crystal  symmetry  functional  shear modulus G [GPa]  E [GPa]
Zr3NiAl2N  Fd-3m  r²SCAN  115  278